Q: What does harmonic transition-state theory on r2SCAN+rVV10//rev-vdW-DF2 give for HCOOH(ads) → COOH(ads) + H(ads) on Rh(111) at a PF3 precoverage of 3.0 nm⁻² (1.01 nm² of surface per periodic cell) (remark: the same calculation in rev-vdW-DF2 missed its lab check on clean surfaces' barriers; any barrier to entering the layer is left out; the slab's lower magnetic state isn't used)?
A: The log10 of the reactive uptake coefficient at 300 °C, excluding site blocking by the layer is 0.0.

Q: What does harmonic transition-state theory on rev-vdW-DF2 give for the reaction Ru(acac)3* → Ru(acac)2* + acac* on Ru(0001) precovered with 3.1 C2H5 per nm² (1.59 nm² cell, acac: acetylacetonate) (remark: this method missed its lab check on clean surfaces' barriers; a lower path may have been missed; any barrier to entering the layer is left out; only an estimate, as no saddle converged; may be too fast, as any rise to the separated fragments isn't counted)?
A: The log10 of the reactive uptake coefficient at 300 °C, excluding site blocking by the layer is -0.1.

Task: estimate the harmonic transition-state theory on RPBE//rev-vdW-DF2 result for the reaction Ir(acac)(CO)2* → Ir(CO)2* + acac* on Ir(111) precovered with 6.2 CH3 per nm² (1.61 nm² cell, acac: acetylacetonate) (remark: DFT didn't follow the whole path; may be too fast, as any rise to the separated fragments isn't counted).
Answer: log10 of the reactive uptake coefficient at 300 °C, excluding site blocking by the layer -42.7

Task: estimate the harmonic transition-state theory on RPBE//rev-vdW-DF2 result for SiH(CH3)3* dissociation to Si(CH3)3* + H* on Cl/Mo(110) with 8.0 Cl atoms/nm² (1.12 nm² of surface per periodic cell) (remark: the layer rearranges into a higher form than its reference, and a lower one may exist; may be too fast, as any rise to the separated fragments isn't counted).
Answer: log10 of the reactive uptake coefficient at 300 °C, excluding site blocking by the layer -21.1

Q: What does harmonic transition-state theory on optB88-vdW//rev-vdW-DF2 give for the reaction Cu(P(CH3)3)(Cp)* → Cu(P(CH3)3)* + (Cp)* on Al-terminated θ-CuAl2(001) precovered with 15.9 Al per nm² (1.83 nm² cell) (remark: the same calculation in rev-vdW-DF2 missed its lab check on clean surfaces' barriers; the saddle has no imaginary mode on a rigid slab; the saddle is mainly another motion than the bond's breaking; may be too fast, as any rise to the separated fragments isn't counted)?
A: The log10 of the reactive sticking probability at 300 °C is 0.0.

Task: estimate the harmonic transition-state theory on rev-vdW-DF2 result for surface Co(CO)3(NO) splitting into Co(CO)3 and NO, all adsorbed, on Co/Si-terminated CoSi(100) precovered with 5.1 CH3 per nm² (1.17 nm² of surface per periodic cell) (remark: this method missed its lab check on clean surfaces' barriers; the barrier may be too high, as the path starts above the reactants' lowest state; the saddle has no imaginary mode on a rigid slab; the surface itself rearranges; the layer rearranges into a higher form than its reference, and a lower one may exist; any barrier to entering the layer is left out; may be too fast, as any rise to the separated fragments isn't counted; further bonds break past the saddle).
Answer: log10 of the reactive uptake coefficient at 300 °C, excluding site blocking by the layer 0.0

Q: What does harmonic transition-state theory on RPBE//rev-vdW-DF2 give for the reaction Si3H8* → SiH3SiH2SiH2* + H* on Si-terminated tetragonal MoSi2(112) precovered with 5.6 I per nm² (1.24 nm² cell) (remark: the barrier may be far too high, as the path may not begin at the reactant's lowest pose; the surface itself rearranges; the layer rearranges into a higher form than its reference, and a lower one may exist; the search may have missed a lower arrangement of the layer)?
A: The log10 of the reactive uptake coefficient at 300 °C, excluding site blocking by the layer is -26.5.